Simulation summary

At the PBEsol level, TaMg5O6 (No. 12) (remark: doubtful: a missing or small moment may come from starting with too little spin, or none) shows a volume of 9.8 Å^3/atom. According to r2SCAN+D3(BJ), C2H4Sb4 (No. 9) has a volume of 20.0 Å^3/atom.